DFT results

Q: What does DFT (PBEsol) give for the (110) MnFePtCo surface (P4mm, no. 99) (8.0 Å film)?
A: The D(E) averaged from about 0.2 eV below to about 0.2 eV above EF is 0.913 states/eV per atom, the spin polarisation in the vicinity of the Fermi level is -34.62 % and the max. atomic spin moment ms is 3.712 Bohr magnetons.

Q: What does PBE+D3(BJ) give for a two-dimensional (2D) nanosheet of In2TeSe (R3m, no. 160) (2 layers)?
A: The cleavage energy is 0.33 J m⁻².

Task: estimate the DFT (PBEsol) result for a (110)-oriented slab of cobalt (about 9 Å thick).
Answer: magnetic moment per atom 1.68 μB/atom

Q: What does DFT (PBEsol) give for I at the Te position (I_Te) in β-silver(I) telluride (1 in 8)?
A: The a-axis length is 7.819 Å, the lattice constant b is 4.395 Å, the c is 9.111 Å, the mean distance between the dopant and its 8 nearest neighbours is 3.059 Å and the ΔV_atom/V_atom is 1.165 %.